{"compound": "a-InGaZnO₄ at a low density of 4.75 g/cm³", "system": "O atom (bonded to 2 In and 2 Ga; 3.16 Å from the defect) at interstitial H (charge -1; as H on metal; nearest metals Ga at 1.6 Å, In at 2.6 Å, Zn at 2.7 Å, In at 3.4 Å and Ga at 3.6 Å)", "method": "r2SCAN", "remark": "not checked against measurements; a learned potential made the glass; usually not the lowest form at this charge; without the cell's charged background, about 0.2 eV higher per unit of positive charge; with the core hole its sign may differ", "O 1s XPS binding energy shift (initial-state approximation) referenced to the mean of all O sites in the defect-free film [eV]": -0.14, "initial-state contribution to the O 1s binding energy shift, referenced to the same atom with no defect present [eV]": -0.54}
{"compound": "reaction 16/3 Al3Sc(s) + Sc(Me-amd)3(g) → 4 Al4C3(s) + 1/3 ScH2(s) + 6 ScN(s) + 79/6 H2(g)", "system": "Me-amd: N,N'-dimethylacetamidinate", "method": "rev-vdW-DF2", "remark": "this method missed its lab check, putting depositions too far uphill", "electronic reaction energy ΔE_r [eV]": -13.82, "thermodynamic driving force as ΔG of reaction at 200 °C, each gas at 1 bar [eV]": -22.47, "thermodynamic driving force as ΔG of reaction at 300 °C, each gas at 1 bar [eV]": -23.59, "thermodynamic driving force as ΔG of reaction at 400 °C, each gas at 1 bar [eV]": -24.75}